DFT results

At the RPBE level, Al substituting for W at the (114)[1-10] symmetric tilt grain boundary in C11b WSi2 (one solute atom per 0.82 nm²) (remark: not checked against measurements) shows a ΔE_seg for the lowest-energy segregation site, bulk WSi2 substitutional reference (negative = attractive) of -1.62 eV.